Computed values

Calculations on a bismuth dopant on a tellurium site (site 3 of 7) in CdHg4Zn2Te7 (Imm2, no. 44) (1/14 substitution) with GGA-PBEsol yield a calculated energy of the lowest unoccupied state relative to the highest occupied state of 0.000 eV.
With GGA-PBEsol, we obtain for Ti5Ru4Rh (P4/mmm) a frequency of the lowest Γ-point optical mode (negative values denote imaginary frequencies) of 69.50 cm⁻¹.
With MACE-MPA-0 (machine-learned potential), we obtain for NiAl5 (P4/mmm) a frequency of the lowest Γ-point optical mode (negative values denote imaginary frequencies) of 72.01 cm⁻¹.
Calculations on W5Mo7(100) surface (C2/m, no. 12) (13.3 Å thin film) with r2SCAN+SOC yield a calculated bandgap of 0.00 eV.
Calculations on the (110) surface of Ta2Nb2Ru (I4/mmm) (9.0 Å film) with DFT-LDA yield a WF of 4.71 eV.
With GGA-PBEsol, we obtain for Mg2FeGa3 (P6_3/mmc, no. 194) a C13 of 51.73 GPa, a C33 of 184.9 GPa, a C44 of 46.45 GPa, a largest on-site spin moment of 1.008 μB, a ν (Hill average) of 0.281 and a polycrystalline longitudinal sound velocity of 5.134 km/s.
With DFT-LDA, we obtain for Zr substituting for Hf in CaHfS3 (Pnma) (1 in 8) a calculated widest band gap in the vicinity of the Fermi level of 1.266 eV and a calculated energy of the lowest unoccupied state relative to the highest occupied state of 1.266 eV.
With HSE06 hybrid DFT, we obtain for Cd6ZnS4Se3 (R3m, no. 160) a calculated widest band gap in the vicinity of the Fermi level of 1.645 eV and a calculated energy of the lowest unoccupied state relative to the highest occupied state of 1.645 eV.